Simulation summary

Formula; Space group; Theory; Theoretical bandgap [eV]
NiNb2S4TeSe; P-1; rMS-RPBEl; 0.00